| compound | space group | case | method | a-axis length [Å] | average bond length at the dopant site (4 nearest neighbors) [Å] | ΔV/V (per-atom volumes) [%] |
|---|---|---|---|---|---|---|
| diamond cubic Si | Fd-3m | P substituting for Si, 1 in 32 | GGA-PBEsol | 5.425 | 2.334 | -0.863 |